According to BEEF-vdW, RbAuS2 (space group P4/mbm) (remark: without LO-TO splitting) has a highest optical phonon frequency at Γ of 306 cm^-1.